Ca3Mg3In2Ga, thin film exposing the (10-10) face, about 14 Å thick (on the ordered crystal's own axes); WC (remark: doubtful); density of states within about 0.2 eV of the Fermi energy 0.599 states/eV per atom
Mg3IrCu [Cmcm], (110) surface, 8.6 Å film; MVS (remark: doubtful); density of states within about 0.2 eV of the Fermi energy 0.341 states/eV per atom
Y3CuAl5, thin film exposing the (10-10) face, about 12 Å thick (on the ordered crystal's own axes), with Lu for the outermost Y; DFT (r2SCAN); density of states within about 0.2 eV of the Fermi energy 0.408 states/eV per atom
IrSnSe4 [No. 12]; rVV10; density of states within about 0.2 eV of the Fermi energy 0.676 states/eV per atom; Voigt–Reuss–Hill shear modulus 15.47 GPa; aggregate Young's modulus Y (VRH) 41.72 GPa; Voigt-Reuss-Hill Poisson ratio ν_VRH 0.348
ZrMnP [No. 62], (010) face, 7.2 Å film; DFT (PBEsol); density of states within about 0.2 eV of the Fermi energy 0.666 states/eV per atom; spin polarization around the Fermi energy -4.76 %; largest local magnetic moment (spin contribution) 2.941 μB
W2ReS4Se2 [No. 8], 2D form, 2 layers; r²SCAN+D3(BJ); density of states within about 0.2 eV of the Fermi energy 0.485 states/eV per atom
Pd8AuSn6 [No. 148], (11-20) face, 7.8 Å film; BEEF-vdW; density of states within about 0.2 eV of the Fermi energy 0.514 states/eV per atom
Co3Pt4Ni2 [No. 12], (001) face, 15.0 Å film; hybrid DFT (HSE06); density of states within about 0.2 eV of the Fermi energy 0.263 states/eV per atom; spin polarization around the Fermi energy -24.36 %; largest local magnetic moment (spin contribution) 2.521 μB
TaW2S6 [No. 8]; EV93; density of states within about 0.2 eV of the Fermi energy 0.304 states/eV per atom
Y3GeTe2 [C2/m], (010) surface, 12.7 Å film; DFT (r2SCAN); density of states within about 0.2 eV of the Fermi energy 0.507 states/eV per atom
Ta2Nb2Ru [No. 139], (110) face, 9.0 Å film; vdW-DF3-opt1; density of states within about 0.2 eV of the Fermi energy 1.016 states/eV per atom
Ir2PdSi2 [No. 127], (100) face, 14.0 Å film; DFT (PBEsol); density of states within about 0.2 eV of the Fermi energy 0.434 states/eV per atom
CuSn4 [P4/nbm], (100) surface, 12.6 Å film; DFT (PBEsol) (remark: doubtful: this method may have relaxed the cell to another structure than the given one); density of states within about 0.2 eV of the Fermi energy 0.455 states/eV per atom
BaNbRhAs2 [No. 119], (100) face, 12.2 Å film; hybrid DFT (HSE06); density of states within about 0.2 eV of the Fermi energy 0.389 states/eV per atom
MnPd8 [No. 139], (100) face, 8.2 Å film; hybrid DFT (HSE06); density of states within about 0.2 eV of the Fermi energy 0.421 states/eV per atom; spin polarization around the Fermi energy -43.93 %; largest local magnetic moment (spin contribution) 4.407 μB
Pd8AuSn2 [C2/m], (110) surface, 7.8 Å film; hybrid DFT (HSE06); density of states within about 0.2 eV of the Fermi energy 0.314 states/eV per atom